Calculated properties

crystal, theory, result
dissociation of adsorbed MoO(NH3)Cl2 into adsorbed MoO(NH3)Cl and Cl on Mo/N-terminated β-Mo2N(001), RPBE//rev-vdW-DF2, E_a from the adsorbed reactant 0.00 eV
*CH3CH(CH3)OH → *CH3CH(CH2)OH + *H over Ru(0001), RPBE//rev-vdW-DF2, E_a from the adsorbed reactant 0.86 eV; transition-state energy referenced to the vapour-phase reactant 0.84 eV